Simulation summary

Within r²SCAN, Ta2Rh3Zn [P-3m1, #164] is found to have an interband imaginary permittivity ε″ at 0.5 eV of 98, an interband imaginary permittivity ε″ at 0.75 eV of 71, an interband imaginary permittivity ε″ at 1 eV of 52, an interband imaginary permittivity ε″ at 1.25 eV of 29, an interband imaginary permittivity ε″ at 1.5 eV of 26 and an interband imaginary permittivity ε″ at 2 eV of 19.

Ca6CuN [C2/m, #12] was studied in r²SCAN+rVV10, where its interband imaginary permittivity ε″ at 3 eV equals 3.8 and its interband imaginary permittivity ε″ at 5 eV equals 2.3.

ZnInGa4 [C2/m] was studied in r²SCAN, where its interband imaginary permittivity ε″ at 3 eV equals 9.5 and its interband imaginary permittivity ε″ at 5 eV equals 1.9.

Ta2Cr3Si [R-3m, #166] was studied in r²SCAN, where its interband imaginary permittivity ε″ at 0.5 eV equals 74, its interband imaginary permittivity ε″ at 0.75 eV equals 53, its interband imaginary permittivity ε″ at 1 eV equals 46, its interband imaginary permittivity ε″ at 1.25 eV equals 44, its interband imaginary permittivity ε″ at 1.5 eV equals 40 and its interband imaginary permittivity ε″ at 2 eV equals 31.

Within r²SCAN, Mg14HfAl [Amm2, #38] is found to have an interband imaginary permittivity ε″ at 0.5 eV of 165, an interband imaginary permittivity ε″ at 0.75 eV of 107, an interband imaginary permittivity ε″ at 1 eV of 64, an interband imaginary permittivity ε″ at 1.25 eV of 47, an interband imaginary permittivity ε″ at 1.5 eV of 33 and an interband imaginary permittivity ε″ at 2 eV of 17.

TaV2Pt [P42/mmc, #131] was studied in r²SCAN, where its interband imaginary permittivity ε″ at 3 eV equals 18 and its interband imaginary permittivity ε″ at 5 eV equals 10.

Within r²SCAN, Zr2FeIr [Fm-3m] is found to have an interband imaginary permittivity ε″ at 0.5 eV of 52, an interband imaginary permittivity ε″ at 0.75 eV of 53, an interband imaginary permittivity ε″ at 1 eV of 32, an interband imaginary permittivity ε″ at 1.25 eV of 31, an interband imaginary permittivity ε″ at 1.5 eV of 28 and an interband imaginary permittivity ε″ at 2 eV of 18.

Co2FeGe [P4/mmm, #123] was studied in r²SCAN, where its interband imaginary permittivity ε″ at 3 eV equals 14 and its interband imaginary permittivity ε″ at 5 eV equals 8.1.

Cu2NiS4 [Imma, #74] was studied in r²SCAN, where its interband imaginary permittivity ε″ at 0.5 eV equals 64, its interband imaginary permittivity ε″ at 0.75 eV equals 43, its interband imaginary permittivity ε″ at 1 eV equals 31, its interband imaginary permittivity ε″ at 1.25 eV equals 24, its interband imaginary permittivity ε″ at 1.5 eV equals 21 and its interband imaginary permittivity ε″ at 2 eV equals 14.

Within r²SCAN, ScAl3 [R-3m, #166] is found to have an interband imaginary permittivity ε″ at 0.5 eV of 75, an interband imaginary permittivity ε″ at 0.75 eV of 37, an interband imaginary permittivity ε″ at 1 eV of 37, an interband imaginary permittivity ε″ at 1.25 eV of 36, an interband imaginary permittivity ε″ at 1.5 eV of 32 and an interband imaginary permittivity ε″ at 2 eV of 30.

Within r²SCAN+U, YCu3O4 [Pm-3n, #223] is found to have an interband imaginary permittivity ε″ at 0.5 eV of 18, an interband imaginary permittivity ε″ at 0.75 eV of 4.1, an interband imaginary permittivity ε″ at 1 eV of 2.5, an interband imaginary permittivity ε″ at 1.25 eV of 0.70, an interband imaginary permittivity ε″ at 1.5 eV of 0.22 and an interband imaginary permittivity ε″ at 2 eV of 0.06.

Within r²SCAN, Mg5Rh2 [R-3m, #166] is found to have an interband imaginary permittivity ε″ at 3 eV of 12 and an interband imaginary permittivity ε″ at 5 eV of 4.0.

Be [P63/mmc, #194] was studied in r²SCAN, where its interband imaginary permittivity ε″ at 0.5 eV equals 19, its interband imaginary permittivity ε″ at 0.75 eV equals 17, its interband imaginary permittivity ε″ at 1 eV equals 16, its interband imaginary permittivity ε″ at 1.25 eV equals 17, its interband imaginary permittivity ε″ at 1.5 eV equals 18 and its interband imaginary permittivity ε″ at 2 eV equals 17.

Ba2RhPtGa [P4/nmm, #129] was studied in r²SCAN, where its interband imaginary permittivity ε″ at 0.5 eV equals 21, its interband imaginary permittivity ε″ at 0.75 eV equals 20, its interband imaginary permittivity ε″ at 1 eV equals 22, its interband imaginary permittivity ε″ at 1.25 eV equals 16, its interband imaginary permittivity ε″ at 1.5 eV equals 13 and its interband imaginary permittivity ε″ at 2 eV equals 10.

Na2RhP2 [P4/mbm, #127] was studied in r²SCAN, where its interband imaginary permittivity ε″ at 3 eV equals 6.3 and its interband imaginary permittivity ε″ at 5 eV equals 6.9.

Within r²SCAN, La3RhSn5 [P-62m, #189] is found to have an interband imaginary permittivity ε″ at 3 eV of 16 and an interband imaginary permittivity ε″ at 5 eV of 7.2.

KHPo [Pm, #6] was studied in r²SCAN+rVV10, where its interband imaginary permittivity ε″ at 3 eV equals 0.22 and its interband imaginary permittivity ε″ at 5 eV equals 6.8.

Within r²SCAN, CaAg3Al [P63/mmc, #194] is found to have an interband imaginary permittivity ε″ at 3 eV of 6.1 and an interband imaginary permittivity ε″ at 5 eV of 3.9.

Within r²SCAN, HfZnAl [P63/mmc, #194] is found to have an interband imaginary permittivity ε″ at 0.5 eV of 17, an interband imaginary permittivity ε″ at 0.75 eV of 17, an interband imaginary permittivity ε″ at 1 eV of 20, an interband imaginary permittivity ε″ at 1.25 eV of 21, an interband imaginary permittivity ε″ at 1.5 eV of 21 and an interband imaginary permittivity ε″ at 2 eV of 19.

TaW2 [Cmcm, #63] was studied in r²SCAN, where its interband imaginary permittivity ε″ at 0.5 eV equals 38, its interband imaginary permittivity ε″ at 0.75 eV equals 39, its interband imaginary permittivity ε″ at 1 eV equals 40, its interband imaginary permittivity ε″ at 1.25 eV equals 33, its interband imaginary permittivity ε″ at 1.5 eV equals 28 and its interband imaginary permittivity ε″ at 2 eV equals 22.

SrIrPdSn2 [P4/nmm] was studied in r²SCAN, where its interband imaginary permittivity ε″ at 3 eV equals 7.9 and its interband imaginary permittivity ε″ at 5 eV equals 6.1.

CaMgPtSn [Cmc21, #36] was studied in r²SCAN, where its interband imaginary permittivity ε″ at 0.5 eV equals 27, its interband imaginary permittivity ε″ at 0.75 eV equals 28, its interband imaginary permittivity ε″ at 1 eV equals 28, its interband imaginary permittivity ε″ at 1.25 eV equals 28, its interband imaginary permittivity ε″ at 1.5 eV equals 19 and its interband imaginary permittivity ε″ at 2 eV equals 13.

Within r²SCAN, SrNi4Zn8 [I4/mmm, #139] is found to have an interband imaginary permittivity ε″ at 0.5 eV of 60, an interband imaginary permittivity ε″ at 0.75 eV of 32, an interband imaginary permittivity ε″ at 1 eV of 24, an interband imaginary permittivity ε″ at 1.25 eV of 21, an interband imaginary permittivity ε″ at 1.5 eV of 15 and an interband imaginary permittivity ε″ at 2 eV of 17.

Ti5CO2N2 [R-3m, #166] was studied in r²SCAN, where its interband imaginary permittivity ε″ at 0.5 eV equals 85, its interband imaginary permittivity ε″ at 0.75 eV equals 28, its interband imaginary permittivity ε″ at 1 eV equals 17, its interband imaginary permittivity ε″ at 1.25 eV equals 25, its interband imaginary permittivity ε″ at 1.5 eV equals 12 and its interband imaginary permittivity ε″ at 2 eV equals 5.2.

V2CuGa [Pmmm, #47] was studied in r²SCAN, where its interband imaginary permittivity ε″ at 0.5 eV equals 37, its interband imaginary permittivity ε″ at 0.75 eV equals 23, its interband imaginary permittivity ε″ at 1 eV equals 18, its interband imaginary permittivity ε″ at 1.25 eV equals 18, its interband imaginary permittivity ε″ at 1.5 eV equals 20 and its interband imaginary permittivity ε″ at 2 eV equals 26.

Zr3Rh4P4 [Immm, #71] was studied in r²SCAN, where its interband imaginary permittivity ε″ at 3 eV equals 17 and its interband imaginary permittivity ε″ at 5 eV equals 10.

MgIr2Si [P4/mmm] was studied in r²SCAN, where its interband imaginary permittivity ε″ at 0.5 eV equals 41, its interband imaginary permittivity ε″ at 0.75 eV equals 27, its interband imaginary permittivity ε″ at 1 eV equals 20, its interband imaginary permittivity ε″ at 1.25 eV equals 15, its interband imaginary permittivity ε″ at 1.5 eV equals 12 and its interband imaginary permittivity ε″ at 2 eV equals 11.

SmRuGe [P4/nmm] was studied in r²SCAN, where its interband imaginary permittivity ε″ at 0.5 eV equals 48, its interband imaginary permittivity ε″ at 0.75 eV equals 24, its interband imaginary permittivity ε″ at 1 eV equals 23, its interband imaginary permittivity ε″ at 1.25 eV equals 21, its interband imaginary permittivity ε″ at 1.5 eV equals 18 and its interband imaginary permittivity ε″ at 2 eV equals 14.

Au4Zn3Al [I4/mmm, #139] was studied in r²SCAN, where its interband imaginary permittivity ε″ at 0.5 eV equals 34, its interband imaginary permittivity ε″ at 0.75 eV equals 24, its interband imaginary permittivity ε″ at 1 eV equals 17, its interband imaginary permittivity ε″ at 1.25 eV equals 11, its interband imaginary permittivity ε″ at 1.5 eV equals 15 and its interband imaginary permittivity ε″ at 2 eV equals 20.

Within r²SCAN, ScPt2Ga [Cmcm, #63] is found to have an interband imaginary permittivity ε″ at 0.5 eV of 31, an interband imaginary permittivity ε″ at 0.75 eV of 31, an interband imaginary permittivity ε″ at 1 eV of 18, an interband imaginary permittivity ε″ at 1.25 eV of 20, an interband imaginary permittivity ε″ at 1.5 eV of 25 and an interband imaginary permittivity ε″ at 2 eV of 19.

Within r²SCAN, YPt2Si [Pnma, #62] is found to have an interband imaginary permittivity ε″ at 0.5 eV of 34, an interband imaginary permittivity ε″ at 0.75 eV of 27, an interband imaginary permittivity ε″ at 1 eV of 21, an interband imaginary permittivity ε″ at 1.25 eV of 23, an interband imaginary permittivity ε″ at 1.5 eV of 21 and an interband imaginary permittivity ε″ at 2 eV of 20.

Within r²SCAN, MgHf2Ga2 [P4/mbm, #127] is found to have an interband imaginary permittivity ε″ at 0.5 eV of 34, an interband imaginary permittivity ε″ at 0.75 eV of 39, an interband imaginary permittivity ε″ at 1 eV of 37, an interband imaginary permittivity ε″ at 1.25 eV of 33, an interband imaginary permittivity ε″ at 1.5 eV of 29 and an interband imaginary permittivity ε″ at 2 eV of 25.